DFT results

CaAu2GeS2Se2 (C2) by DFT-LDA → electron effective mass 0.30 electron masses
Mg2Cd5STe6 (Cm), uniaxial strain ∥ [010]: +2%, transverse dimensions constant by GGA-PBEsol → electron effective mass 0.10 electron masses
Ca2LaLuCu2Se6 (Pm) by r2SCAN meta-GGA → electron effective mass 0.53 electron masses
Li2SiTe3 (P31m) by MGGAC → electron effective mass 0.23 electron masses
Lu2SeO5 (Aem2), on the lattice of Bi2SeO5 by r2SCAN+D3(BJ) → electron effective mass 1.00 electron masses
Mn3Al3SiGe2 (Aem2) by GGA-PBEsol → electron effective mass 0.95 electron masses
Hf2TiSiO8 (P2/m), 6 GPa by r2SCAN meta-GGA (remark: doubtful) → electron effective mass 1.38 electron masses
C20H16Br2 (P-1) by r2SCAN+D3(BJ) (remark: doubtful: the cell isn't fully relaxed) → electron effective mass 1.53 electron masses
Pb4GaTaO8 (Cmmm) by GGA-PBEsol → electron effective mass 0.33 electron masses
C7H8O2Te (P-1), 4 GPa by DFT-LDA → electron effective mass 1.45 electron masses
Rb3TlNa2Li2Te4 (Fmm2) by GGA-PBEsol (remark: doubtful) → electron effective mass 0.47 electron masses
RbKLiAs (P2_1/m) by SOGGA → electron effective mass 0.14 electron masses
Rb2NaNF6 (Fm-3m), in the unit cell of Cs2NaNF6 by r2SCAN+D3(BJ) → electron effective mass 1.65 electron masses
Rb2Na3Br5 (C2/m), -1% uniaxial strain along [001] by r2SCAN meta-GGA → electron effective mass 0.37 electron masses
K2TeAt6 (I4/m) by r2SCAN meta-GGA → electron effective mass 0.48 electron masses
Ba2Na4Sn2SeS5Te2 (Cm) by HLE16 (remark: doubtful) → electron effective mass 1.60 electron masses
neon (Ne) (Fm-3m) by HLE17 (remark: doubtful: the result may owe much to the strain of another method's geometry) → electron effective mass 0.83 electron masses; vs measured: Ne (solid, Fm-3m): electron mass 0.5 m_e (from Wannier series of Xe impurity, impurity exciton spectra)
Mg2Ga2O5 (P6_3/mmc) by GGA-PBEsol → electron effective mass 0.26 electron masses
RbTaP2O8 (C2/m), +1% uniaxial strain along [001] by AM05 (remark: doubtful) → electron effective mass 1.08 electron masses
Pb3SnTe4 (C2/m), -1% (001) biaxial strain by r2SCAN meta-GGA (remark: doubtful) → electron effective mass 0.14 electron masses
InBiTa2O8 (I-4), in the unit cell of InBiV2O8 by mBJ → electron effective mass 1.09 electron masses
As3N5 (C2/c), 15 GPa by GGA-PBEsol → electron effective mass 0.29 electron masses
ordered In0.75Ga0.25Te, two-dimensional crystal, uniaxially strained by +0.75% along a shortest lattice vector by DFT-LDA → electron effective mass 0.15 electron masses
C8H8I4 (P2_1/c) by HSEsol+SOC → electron effective mass 1.74 electron masses